{"compound": "BaSeS", "space_group": "Cc", "method": "DFT (LDA)", "lowest optical phonon frequency at Γ (imaginary shown as negative) [1/cm]": 57.05}
{"compound": "Sn2Hg4Se3Te3", "space_group": "Cm", "method": "MACE-MPA-0 (machine-learned potential)", "lowest optical phonon frequency at Γ (imaginary shown as negative) [1/cm]": 17.44}
{"compound": "CuGe3Te4", "space_group": "Cmmm", "method": "MACE-MPA-0 (machine-learned potential)", "lowest optical phonon frequency at Γ (imaginary shown as negative) [1/cm]": -47.64}
{"compound": "Ti2PN", "space_group": "P4/mmm", "method": "PET-OMat-S (machine-learned potential)", "lowest optical phonon frequency at Γ (imaginary shown as negative) [1/cm]": -178.8}